compound	symmetry	system	functional	remark	result
celestine (SrSO4)	Pnma	Tm on Sr's site	r²SCAN with HSE06 band edges	4f levels left out	transition level above valence band (+1/-1) 4.99 eV; transition level below conduction band (+1/-1) 3.11 eV; transition level above valence band (-1/-3) 6.12 eV; transition level below conduction band (-1/-3) 1.97 eV
F₂La₂NiO₃(131) surface	Cccm, No. 66	OF-terminated, with F beneath, from the bulk band edges	HSE06	-	electron affinity 1.53 eV
B₂₁CsNa₈O₃₆	I4̄, No. 82	nitrogen incorporated on the oxygen sublattice (NO), on the 8g position, fractional coordinates 0.07, 0.2, 0.53	r²SCAN with HSE06 band edges	-	zero phonon line (electron capture at charge 0) 3.84 eV; relaxation energy (electron capture at charge 0) 1.83 eV; mean phonon energy (electron capture at charge 0) 103 meV; classical barrier to nonradiative capture (electron capture at charge 0) 0.55 eV; emission peak if radiative (electron capture at charge 0) 2.01 eV; emission width at 300 K (electron capture at charge 0) 1.04 eV
CuP₃Si₂	Cc, No. 9	vanadium incorporated on the copper sublattice	r²SCAN with HSE06 band edges	-	transition level above valence band (+2/+1) 0.08 eV; transition level below conduction band (+2/+1) 0.90 eV; transition level above valence band (+1/0) 0.77 eV; transition level below conduction band (+1/0) 0.21 eV